Calculated properties

Formula  Symmetry  Case  Method  Remark  Length of the shortest boron-phosphorus bond at the B core [Å]  Length of the most extended boron–phosphorus bond at the boron core [Å]  d<sub>min</sub>(B-B) at the B core [Å]  Largest B–B bond distance at the B core [Å]
boron phosphide  F-43m, #216  Frank partial of vacancy type, Burgers vector 1/3⟨111⟩, line along ⟨110⟩, fault plane (111), core structure: 5/7 ring, with every atom fourfold, dipole array with cores 13 Å apart  r2SCAN  not checked against measurements; the cell has little or no gap, so it may not be converged  1.85  2.19  1.83  1.90